Computed values

Task: estimate the LAK ΔSCF on r2SCAN geometries result for a Zn atom (with a share of the trapped electrons; neighbours O at 1.79, 1.83 and 2.50 Å; nearest metal Zn at 2.81 Å; 2.21 Å from the defect) at an O vacancy (charge 0; the missing O was bonded to 1 Ga and 2 Zn; nearest metals Ga at 1.5 Å, Zn at 1.5 Å, Zn at 2.2 Å, Zn at 3.2 Å and Zn at 3.6 Å) in amorphous Ga-Zn-O with Ga:Zn = 1:5 (remark: not checked against measurements; a learned potential made the glass).
Answer: XPS chemical shift ΔEb of the Zn 2p level relative to its mean in the defect-free film 0.66 eV

Q: What does LAK ΔSCF on r2SCAN geometries give for a Zn atom (neighbours O at 1.98, 2.02 and 2.03 Å; H at 1.69 Å; nearest metal Zn at 2.86 Å; 1.69 Å from the defect) at an O vacancy holding one H (charge -1; as H on metal; the missing O was bonded to 1 Ga and 3 Zn; nearest metals Zn at 1.5 Å, Ga at 1.7 Å, Zn at 2.0 Å, Zn at 2.3 Å and Ga at 3.5 Å) in amorphous 1:3:6 indium-gallium-zinc oxide (remark: not checked against measurements; a learned potential made the glass; metals trap two of the electrons, and in HSE06 such forms are almost never as stable as charge +1; without the cell's charged background, about 0.2 eV higher per unit of positive charge)?
A: The XPS chemical shift ΔEb of the Zn 2p level relative to its mean in the defect-free film is 0.42 eV.

Q: What does HSE06 ΔSCF on r2SCAN geometries give for a Zn atom (with a share of the trapped electrons; neighbours O at 1.95, 1.96 and 2.04 Å; nearest metal Ga at 2.33 Å; 3.9 Å from the defect) at interstitial H (charge -1; as a hydroxyl; nearest metals Zn at 2.3 Å, Ga at 2.4 Å, Zn at 2.9 Å, Ga at 2.9 Å and Ga at 3.1 Å) in amorphous Ga-Zn-O with Ga:Zn = 2:1 (remark: not checked against measurements; a learned potential made the glass; metals trap two of the electrons; includes a lasting rearrangement of the glass; without the cell's charged background, about 0.2 eV higher per unit of positive charge)?
A: The XPS chemical shift ΔEb of the Zn 2p level relative to its mean in the defect-free film is -0.84 eV.

Q: What does HSE06 ΔSCF on r2SCAN geometries give for a Zn atom (neighbours O at 1.88, 1.97, 2.05, 2.08 and 2.50 Å; nearest metal In at 2.91 Å) in amorphous 2:3:1 indium-gallium-zinc oxide (defect-free, melt-quenched sample 4) (remark: not checked against measurements; a learned potential made the glass)?
A: The XPS chemical shift ΔEb of the Zn 2p level relative to its mean in the defect-free film is 0.20 eV.